DFT results

Q: What does HSE06 hybrid DFT give for Cd2ZnS3 (Cmc21)?
A: The calculated band gap is 2.48 eV.

Task: estimate the r²SCAN+rVV10 result for TlAg2AlSe4 (I-4).
Answer: calculated band gap 0.46 eV

Task: estimate the HSE06 hybrid DFT result for Cu2SiSeS2 (Imm2).
Answer: calculated band gap 1.27 eV

Task: estimate the HSE06 hybrid DFT result for AgCdI3 (R-3).
Answer: calculated band gap 2.88 eV

Q: What does HSE06 hybrid DFT give for Ba3Ag2Te6 (Imm2)?
A: The calculated band gap is 0.90 eV.

Q: What does HSE06 hybrid DFT give for AcTeBr (P21/c)?
A: The calculated band gap is 2.89 eV.

Task: estimate the HSE06 hybrid DFT result for LuCuO2 (P63/mmc).
Answer: calculated band gap 3.91 eV

Task: estimate the DFT (PBEsol) result for BaZnSb8 (P4/nmm).
Answer: calculated band gap 0.00 eV